Computed values

hexagonal La2O3 (space group P-3m1), Sr on La's site next to Y on La's site, charge 0, spin 1/2, about C1 symmetry, nucleus: La with 7 O at 2.36 to 2.73 Å, 2.66 Å from the atom with the most spin by r2SCAN on HSE06 geometries (remark: a lower, rearranged state exists; the isotropic part lacks core polarization) => isotropic ¹³⁹La hyperfine coupling a -14.5 MHz, axial ¹³⁹La hyperfine coupling b (A∥ = a + 2b) -1.00 MHz
cubic rocksalt (B1) ZnO doped with hafnium on 4.17% of the cation sites, charge-balanced by vacancies on 4.17% of the cation sites, 0 GPa, Zn44Hf2O48 quasirandom supercell, single configuration by r2SCAN+rVV10 => mean Bader charge of Hf 2.66 e, mean Bader charge of Zn 1.34 e, mean Bader charge of O -1.34 e
a-InGaZnO4 (6.9 OH/nm²), band of the Ga-O stretch of O bonded to Ga and W (one mode per cell) at the reacting site after the step O-H* + WF6 → O-WF5* + HF, cell covering 1.2 square nanometres by r2SCAN+rVV10 (remark: not checked against measurements; one small patch, and a learned potential made the glass; the product may have lower forms; less sure, as it couples to atoms that were held) => infrared intensity (per cell, field normal to the surface) 7.2 km/mol
α-Al2O3 (space group #167), carbon–carbon complex (CO–CAl), charge 0, C1 symmetry, local vibrational mode: the highest of 3, shared by the defect's C and C by RPBE at r2SCAN's lattice (remark: its lab check passed, but had no case like this) => harmonic wavenumber 1506 cm-1
4H-SiC, vanadium substitutional on silicon neighboring an arsenic substitutional on silicon, 4H polytype, charge +1, spin 1/2, on the hexagonal site of Si and the quasi-cubic site of Si, about Cs symmetry, nucleus: As with 4 C at 1.91 to 1.93 Å, part of the defect, 3.17 Å from the atom with the most spin by HSE06 => quadrupole coupling eQVzz/h of ⁷⁵As -11.2 MHz, field-gradient asymmetry η 0.39, net spin on the atom (in its Voronoi cell) 0.014 electrons, net s spin on the atom (in its PAW sphere) 0.005 electrons, net p spin on the atom (in its PAW sphere) 0.009 electrons
rhombohedral LaAlO3 (space group #167), hydrogen–hafnium complex (H_i–Hf_Al), charge 0, C1 symmetry, local vibrational mode: the 3rd highest of 3 found about its light atoms by HSE06 at r2SCAN's lattice => harmonic wavenumber 1172 cm-1
tetragonal (P42/nmc) HfO2 with Al on 3.12% of the cation sites, Y on 3.12% of the cation sites and compensating vacancies on 1.56% of the O sites, stress-free, one quasi-random Hf30AlYO63 cell by r2SCAN+rVV10 (remark: not checked against measurements; the tetragonal cell is distorted, and is tetragonal only on average) => theoretical band gap (counting any defect levels) 4.93 eV
clean Al(111), ordered monolayer of the sulfonic acid C18H38O3S (R-SO3H → RSO3* + ½ H2, R = octadecyl), molecules packed at 4.84 per nm², 1 to a cell by rev-vdW-DF2 (remark: this kind of calculation missed its lab check; such tilts were far too large) => tilt of the tails from the surface normal 36 degrees